Rb12IClBr10 [#12] was studied in r2SCAN meta-GGA, where its average distance d_avg from Cl to the 8 nearest atoms equals 3.517 Å and its average distance d_avg from I to the 8 nearest atoms equals 3.676 Å.